At the PBEsol level, BaIBr (barium bromide iodide) (space group Pnma, #62) shows an average high-frequency dielectric constant of 4.326 and an isotropically averaged refractive index n(λ → ∞) of 2.080.